| compound | symmetry | system | theory | mean distance to the nearest neighbour [Å] | distance between the film's outermost nuclei [Å] | shortest distance between two atoms [Å] |
|---|---|---|---|---|---|---|
| delafossite YCuO2 (10-10) | R-3m, rhombohedral | slab thickness = 5.1 Å | GGA-PBEsol | 1.926 | 5.979 | 1.789 |